Calculated properties

rhombohedral LaPt₃Au₂ in R3m / DFT-LDA / net magnetic moment μ: 0.00 Bohr magnetons per atom
tetragonal K₄Au₂Se in I4/mmm / r2SCAN+rVV10 / net magnetic moment μ: 0.00 Bohr magnetons per atom
orthorhombic ordered CsTe₀.₇₅Se₀.₂₅ in Pbam / r2SCAN+rVV10 / net magnetic moment μ: 0.00 Bohr magnetons per atom
Mg3HgO2F4 in C2/m / r2SCAN meta-GGA / net magnetic moment μ: 0.00 Bohr magnetons per atom